Computed values

Within r²SCAN+rVV10, double perovskite Ba₂ScSbO₆ (remark: without LO-TO splitting) is found to have a highest phonon wavenumber at q = 0 (without LO–TO splitting) of 758 cm-1.
Within G0W0@r²SCAN (with r²SCAN's spin-orbit coupling added), rhombohedral K₂TaSbO₆ [#166] is found to have a calculated G0W0+SOC direct band gap of 3.71 eV and a calculated difference between the direct and fundamental band gaps (G0W0+SOC) of 0.00 eV.
Within optB86b-vdW, orthorhombic Li₃BiH [#71] is found to have a V/N of 17.3 Å^3/atom.
hexagonal RbKSe [#189] was studied in r²SCAN+rVV10, where its minimum optical vibrational frequency equals 31 cm-1, its top of the phonon spectrum at Γ with the LO–TO correction applied equals 160 cm-1 and its frequency ω for in-phase motion of potassium and its periodic copies equals 84 cm-1.
trigonal ZnThTeO₆ [#163] was studied in hybrid DFT (HSE06), where its enthalpy of formation equals -2.12 eV atom⁻¹.
Within DD-r²SCANH with spin-orbit coupling, orthorhombic LiGa₂SbO₆ [#31] is found to have a calculated bandgap energy of 5.71 eV.
hexagonal LuTh₂Si₆ [#191] was studied in DFT (r2SCAN), where its enthalpy of formation equals -0.55 eV atom⁻¹.
hexagonal LuTaN₂ [#194] was studied in DFT (r2SCAN), where its D_calc equals 13.81 g cm⁻³, its energy relative to competing phases equals -13 meV atom⁻¹, its cohesive energy equals 7.19 eV atom⁻¹ and its total DOS at the Fermi energy equals 0.01 per eV per atom.
hexagonal LiGeBr₃ [#173] was studied in r²SCAN+rVV10, where its hydrostatic piezoelectric strain constant equals 50.8 pC/N, its minimum principal strain per unit electric field along the polar axis equals 7.8 pC/N, its max. piezoelectric shear coefficient d_shear equals 44.7 pC/N and its maximum thickness-shear electromechanical coupling coefficient k² equals 14.9 %.
Within r²SCAN+U, triclinic CuCoMn₂O₆ [#1] is found to have a magnetic moment of 0.20 μ_B/atom.
Within r²SCAN+rVV10, rhombohedral Li₄Ir₂PdPt₂ [#166] is found to have an ω_p (maximum over directions) of 7.40 eV and a plasma frequency spread Δω_p (max − min) of 6.53 eV.
Within r²SCAN+rVV10, trigonal GaAsCl [#164] is found to have a D_calc of 3.84 g cm⁻³ and a cohesive energy of 3.22 eV atom⁻¹.
Within DFT (r2SCAN), hexagonal LiRh₆P₄ [#187] is found to have a magnetic moment of 0.00 μ_B/atom.
Within hybrid DFT (HSE06), MgPtI6 [R-3] is found to have a calculated min. direct gap of 1.29 eV.
Tl2HgSiTe4 [I-42m] was studied in r²SCAN+rVV10 (remark: without LO-TO splitting), where its highest phonon wavenumber at q = 0 (without LO–TO splitting) equals 333 cm-1.
Within r²SCAN+rVV10 with independent particles and HSE06's gap, where absorption reaches 1 per μm, monoclinic LiSbS₂ [#11] is found to have a photon energy at α = 1 × 10⁴ cm⁻¹ of 1.07 eV.
CdI2-type zirconium ditelluride was studied in r²SCAN+rVV10, where its spectral width of the hyperbolic region equals 0.01 eV, its chroma in the L*a*b* color space equals 20, its CIELAB L* equals 66, its redness (a*) equals 12, its b* (yellowness/blueness) equals 16 and its minimum plasma frequency over polarization directions equals 1.09 eV.
Within r²SCAN+rVV10, hexagonal KHgBi [#187] is found to have a V/N of 36.8 Å^3/atom.
Within PET-MAD, anharmonic (SCPH), on a structure that the potential relaxed and DFT didn't, monoclinic GaAlO₃ [#12] (temperature: 300) is found to have a lowest static phonon frequency in the supercell at 300 K (SCPH, machine-learned potential) of 64 cm-1, a static-limit frequency of the lowest-lying mode that doubles the unit cell, from SCPH at 300 K with a machine-learned force field of 80 cm-1, a σ^A(300 K) from SCPH using an ML potential of 0.20, a vibrational free energy F_vib at T = 300 K (SCPH, ML potential) of 64.7 meV atom⁻¹ and a SCPH stabilisation temperature with a machine-learned force field of 0.0 K.
Within r²SCAN, from the optical spectrum, monoclinic Dy₂Sc₃S₆ [#15] is found to have a plasma frequency ω_p of the free electrons of 3.95 eV.
Within PBEsol, quasi-harmonic to first order, orthorhombic Yb₂Ag₇ [#63] is found to have a PBEsol mean coefficient of linear thermal expansion (CLTE) between 300 and 1000 K of 17.5 ×10⁻⁶ K⁻¹, an average linear thermal expansion coefficient at 300 K (PBEsol) of 17.2 ×10⁻⁶ K⁻¹, a PBEsol Grüneisen parameter γ at 300 K of 2.03 and a PBEsol temperature derivative of pressure at constant volume at 300 K of 4.32 MPa/K.
tetragonal NaFe₂As₂ [#139] (spin-restricted) was studied in DFT (r2SCAN), where its D_calc equals 5.89 g cm⁻³, its cohesive energy equals 3.30 eV atom⁻¹ and its total DOS at the Fermi energy equals 0.732 per eV per atom.
Within r²SCAN+rVV10, rhombohedral TlBiF₄ [#166] is found to have a V/N of 18.0 Å^3/atom.
Within r²SCAN+rVV10, monoclinic lithium gallium hydride [#13] is found to have a magnetic moment of 0.00 μ_B/atom.
orthorhombic scandium oxybromide [#59] was studied in r²SCAN+rVV10, where its enthalpy of formation equals -3.08 eV atom⁻¹.
trigonal LiMgHfH₅ [#156] was studied in DFT (r2SCAN), where its magnetic moment equals 0.00 μ_B/atom.
Within DFT-PBEsol, Sc2H3 [Pn-3m] is found to have a V/N of 10.5 Å^3/atom.
hexagonal TiIrGa [#189] was studied in DFT (r2SCAN), where its D_calc equals 11.44 g cm⁻³, its energy relative to competing phases equals -87 meV atom⁻¹, its cohesive energy equals 5.75 eV atom⁻¹ and its total DOS at the Fermi energy equals 0.14 per eV per atom.
orthorhombic sodium germanide [#63] was studied in r²SCAN, from the Fermi surface, where its average plasma frequency equals 3.93 eV.
rhombohedral Ti₂TaN [#166] was studied in DFT (r2SCAN), where its V/N equals 13.8 Å^3/atom.
Within isotropic Eliashberg theory in PBEsol, NaBi [P4/mmm] is found to have an isotropic Eliashberg T_c of 2.5 K. Experimentally, NaBi (P4/mmm) has a superconducting temperature of 2.25 K (L1_0).
MoTc2Si [Fm-3m] was studied in time-dependent LDA, where its main EELS peak energy (TDDFT) equals 25.4 eV.